Calculated properties

HgCd3O4 (Pmmm) (+3% axial strain in the [010] direction) was studied in DFT-r2SCAN, where its lowest optical phonon at the zone centre (negative if imaginary) equals 74.17 cm⁻¹.
Zn2STe (P3m1) was studied in Stillinger-Weber (force field), where its lowest optical phonon at the zone centre (negative if imaginary) equals 49.25 cm⁻¹.
Within DFT-PBEsol, PrIrSi (P4/nmm) is found to have a lowest optical phonon at the zone centre (negative if imaginary) of 101.3 cm⁻¹.
AuAlS2 (C2/c) (-1.5% biaxial strain in the (001) plane) was studied in DFT-r2SCAN, where its lowest optical phonon at the zone centre (negative if imaginary) equals 55.33 cm⁻¹, its mean electronic relative permittivity equals 7.701 and its long-wavelength refractive index (mean over directions) equals 2.775.
Within DFT-PBEsol, CuGaW2O6 (R3) is found to have a lowest optical phonon at the zone centre (negative if imaginary) of -163.6 cm⁻¹.
Within MACE-MPA-0 (machine-learned potential), SrCaMgPAs (Cmc21) (at 1 GPa) is found to have a lowest optical phonon at the zone centre (negative if imaginary) of 76.03 cm⁻¹.
SrPdH4 (Immm) (+1.5% shear strain between [001] and [100]) was studied in DFT-PBEsol, where its lowest optical phonon at the zone centre (negative if imaginary) equals 109.3 cm⁻¹, its mean electronic relative permittivity equals 5.864 and its long-wavelength refractive index (mean over directions) equals 2.422.
Within DFT-r2SCAN, Au2HgSiS2Se2 (C2) (in the Ag2HgSiS2Se2 lattice) is found to have a lowest optical phonon at the zone centre (negative if imaginary) of 33.51 cm⁻¹.
ScPdCuSn (F-43m) was studied in DFT-PBEsol, where its lowest optical phonon at the zone centre (negative if imaginary) equals 99.50 cm⁻¹.
Within DFT-r2SCAN, HgZnSTe (I212121) (+0.75% uniaxial strain along [001]) is found to have a lowest optical phonon at the zone centre (negative if imaginary) of 30.81 cm⁻¹, a mean lattice thermal conductivity at 300 K of 1.324 W/(m K) and a mean lattice thermal conductivity at 300 K with a single isotope of each element of 1.335 W/(m K).
Within r2SCAN+D3(BJ), MoBr6 (P-31m) (at 1.5 GPa) is found to have a lowest optical phonon at the zone centre (negative if imaginary) of 59.29 cm⁻¹.
Within DFT-r2SCAN, Ca2SeTe (P4/mmm) is found to have a lowest optical phonon at the zone centre (negative if imaginary) of 69.17 cm⁻¹, a mean lattice thermal conductivity at 300 K of 6.409 W/(m K), a lattice thermal conductivity across the c axis at 300 K of 6.715 W/(m K), a lattice thermal conductivity along the c axis at 300 K of 5.795 W/(m K) and a mean lattice thermal conductivity at 300 K with a single isotope of each element of 6.639 W/(m K).
Within DFT-PBEsol, CdAg2SnTe4 (I-42m) is found to have a lowest optical phonon at the zone centre (negative if imaginary) of 28.15 cm⁻¹.
Within DFT-HSE06, YRhSi (P4/nmm) is found to have a lowest optical phonon at the zone centre (negative if imaginary) of 131.2 cm⁻¹.
Ga4AlAsP4 (R3m) was studied in DFT-PBEsol, where its lowest optical phonon at the zone centre (negative if imaginary) equals 49.80 cm⁻¹, its mean lattice thermal conductivity at 300 K equals 32.90 W/(m K), its lattice thermal conductivity across the c axis at 300 K equals 38.56 W/(m K) and its mean lattice thermal conductivity at 300 K with a single isotope of each element equals 33.78 W/(m K).
Within DFT-r2SCAN, wurtzite CdTe (P63mc) (+3% shear strain between [11-20] and [1-100]) is found to have a lowest optical phonon at the zone centre (negative if imaginary) of 27.96 cm⁻¹.